DFT results

Sr3Ga2As4 (C2/c)
functional: r2SCAN
largest normal-mode wavenumber at the simulation cell's Brillouin-zone center: 238.0 cm-1

monoclinic Ni2B (C2/m, #12)
functional: PET-OMat-S (machine-learned potential)
formation enthalpy: -0.3 eV/atom
observed: Ni2B (tetragonal, I4/mcm): formation enthalpy -63.8 kJ/mol (298 K)

orthorhombic ordered Ba0.25Sr0.75HN (Imm2, #44)
functional: SCAN
calculated E_gap: 1.6 eV

HfCu4Al (F-43m)
functional: r2SCAN
density of states within about 0.2 eV of the Fermi energy: 0.436 states/eV per atom
ħω_p (directional average): 4.019 eV
direction-averaged ρλ: 14.15 10⁻¹⁶ Ω m²

rhombohedral NiCd (R-3m, #166)
functional: optB86b-vdW
density of states within about 0.2 eV of the Fermi energy: 0.894 states/eV per atom

AgCu2GaS4 (I-42m)
functional: PBEsol
electrical resistivity at 300 K: 41 μΩ·cm

ZrVGa (I4/mmm), on the lattice of ZrVSn
functional: r2SCAN+SOC
density of states within about 0.2 eV of the Fermi energy: 1.123 states/eV per atom

tetragonal NbAg2LiSe4 (P-42m, #111)
functional: PBEsol
directionally averaged hole effective mass (harmonic mean): 0.692 mₑ
VRH shear modulus G: 8.53 GPa
Young's modulus (Voigt–Reuss–Hill average): 22.15 GPa
C11: 55.41 GPa
C12: 9.45 GPa
C13: 4.35 GPa

HgPbS2 (P-4m2), at 1.5 GPa
functional: GLLB-SC
calculated E_gap: 1.3 eV

tetragonal Au2CuAsSe4 (I-42m, #121)
functional: MACE-MPA-0 (machine-learned potential)
VRH shear modulus G: 5.34 GPa
Young's modulus (Voigt–Reuss–Hill average): 15.49 GPa
C11: 52.07 GPa
C12: 47.66 GPa
C13: 51.41 GPa
C33: 70.72 GPa

rhombohedral ZnAu2Sr (R-3m, #166)
functional: SevenNet-l3i5 (machine-learned potential)
bulk modulus K: 51 GPa

monoclinic SnZnLi2Se2Te2 (C2, #5)
functional: PBEsol
calculated E_gap: 0.8 eV